First-principles data

## CrB-type vanadium monoboride, isolated Ni solute atom
r2SCAN meta-GGA results
V-site substitutional solution enthalpy of Ni: 1.21 eV
ΔH_sol(Ni on V site) at saturation: 1.33 eV
change in supercell volume on replacing one vanadium atom with nickel: -1.0 Å³
Ni–vacancy binding energy for Ni on the V site: 0.71 eV